Within r2SCAN+rVV10, a tetragonal PbTiO₃(001) thin film (space group P4mm) with aluminum (001) top and bottom electrodes shorted together (17 cation planes thick, ending in PbO, fcc Al strained to fit the film, abrupt single-domain model, at the interface that the polarization points toward) (remark: not checked against measurements) is found to have an areal number density of film Pb to electrode Al contacts of 6.6 per nm², a closest Pb(film)···Al(electrode) contact of 2.90 angstrom and an average Pb(film)–Al(electrode) contact distance of 2.90 angstrom.